According to r2SCAN+rVV10, the (010) surface of Sr2HfS4 (Pbam) (ending in S over Hf, from the bulk band edges) has an electron affinity of 4.39 eV.
At the DFT (r2SCAN) level, the (112) face of TiCuSi$_2$ (P4/nmm) (terminated by Si over Ti) shows a surface energy of 1.77 J/m2.
At the DFT (r2SCAN) level, a defect pair of a tin atom occupying an indium lattice site and a tin atom occupying an indium lattice site in InGaZnO$_4$ (IGZO) (P2/m) (ordered alloy structure) shows a binding energy (positive if they attract) (Sn_In(+1) + Sn_In(+1) → Sn_In–Sn_In(+2)) of -0.43 eV.
At the r2SCAN with HSE06 band edges level, a thulium atom occupying an aluminum lattice site in AlN (aluminum nitride) (Fm$\bar{3}$m) (growth conditions giving the lowest defect formation energy) shows a formation energy with Fermi level in mid gap of 2.84 eV.
At the r2SCAN+rVV10 with HSE06 band edges level, a gallium-site vacancy in La$_3$ZnGaSe$_7$ (P6$_3$) (remark: further charges may be stable) shows a unpaired electrons (charge +1) of 0.00, a unpaired electrons (charge -1) of 0.00, a unpaired electrons (charge -2) of 1 and a unpaired electrons (charge -3) of 0.00.
At the DFT (r2SCAN) level, the (131) face of Sc$_6$GeTe$_3$Se$_2$ (C2/m) (terminated by Sc over Sc$_4$GeTe$_3$Se$_2$) shows an outer atoms move out from slab middle (Sc) of -0.41 Å.
At the DFT (r2SCAN) level, the (001) face of CuCd$_2$(PO$_4$)$_2$ (P$\bar{1}$) (terminated by O over O and Cd, from the bulk band edges) shows an ionization potential of 6.58 eV.
According to r2SCAN with HSE06 band edges, a magnesium-site vacancy in Mg$_2$CdZnS$_4$ (I$\bar{4}$2m) has a transition level above valence band (-1/-2) of 1.92 eV and a transition level below conduction band (-1/-2) of 1.54 eV.